{"compound": "NdYb3S6", "space_group": "P21/m", "method": "r2SCAN+rVV10", "minimum Yb–S interatomic distance [angstrom]": 2.63, "minimum Nd–S interatomic distance [angstrom]": 2.89}
{"compound": "Na3Cr2VTe6", "space_group": "C2/m", "method": "r2SCAN+rVV10", "minimum Cr–Te interatomic distance [angstrom]": 2.77, "minimum V–Te interatomic distance [angstrom]": 2.79, "minimum Na–Te interatomic distance [angstrom]": 3.16}
{"compound": "Cu11Ga9", "space_group": "P2/m", "method": "r²SCAN", "first-neighbor distance r(Cu–Cu) [angstrom]": 2.41, "minimum Cu–Ga interatomic distance [angstrom]": 2.42}
{"compound": "SrCaMgCl6", "space_group": "P-31c", "method": "r2SCAN+rVV10", "minimum Mg–Cl interatomic distance [angstrom]": 2.51, "minimum Ca–Cl interatomic distance [angstrom]": 2.71, "minimum Sr–Cl interatomic distance [angstrom]": 2.90}
{"compound": "SrPd5Sn3", "space_group": "Cmcm", "method": "r²SCAN", "minimum Pd–Sn interatomic distance [angstrom]": 2.57, "minimum Sr–Sn interatomic distance [angstrom]": 3.53}
{"compound": "Zr3Co2Sn3", "space_group": "Cmcm", "method": "r²SCAN", "minimum Co–Sn interatomic distance [angstrom]": 2.50, "minimum Zr–Co interatomic distance [angstrom]": 2.74}
{"compound": "Y5Ta2O12", "space_group": "C2/m", "method": "r²SCAN", "minimum Ta–O interatomic distance [angstrom]": 1.95, "minimum Y–O interatomic distance [angstrom]": 2.26}
{"compound": "Ti2Pd2Zn3", "space_group": "C2/m", "method": "r²SCAN", "first-neighbor distance r(Zn–Zn) [angstrom]": 2.41, "minimum Ti–Pd interatomic distance [angstrom]": 2.57}
{"compound": "SrAu", "space_group": "P21/m", "method": "r²SCAN", "first-neighbor distance r(Au–Au) [angstrom]": 2.96, "minimum Sr–Au interatomic distance [angstrom]": 3.26}
{"compound": "Rh2MnIn", "space_group": "Fm-3m", "method": "r²SCAN", "minimum Rh–In interatomic distance [angstrom]": 2.71, "minimum Rh–Mn interatomic distance [angstrom]": 2.71}
{"compound": "Ag2Mg3(AsO4)3", "space_group": "C2/c", "method": "r²SCAN", "minimum As–O interatomic distance [angstrom]": 1.68, "minimum Mg–O interatomic distance [angstrom]": 2.04, "minimum Ag–O interatomic distance [angstrom]": 2.10}
{"compound": "YMgRh", "space_group": "Pnma", "method": "r²SCAN", "minimum Mg–Rh interatomic distance [angstrom]": 2.72, "minimum Y–Rh interatomic distance [angstrom]": 2.91}